1. S3SbSc in #11: r²SCAN+D3(BJ) mean electron effective mass 0.73 m_e
2. In2La4O in #139: MACE-MPA-0 (machine-learned potential) elastic constant C44 13.47 GPa, Poisson's ratio (Hill average) 0.322, longitudinal speed of sound in a polycrystal 3.511 km/s, transverse speed of sound in a polycrystal 1.800 km/s, elastic Debye temperature 194.3 K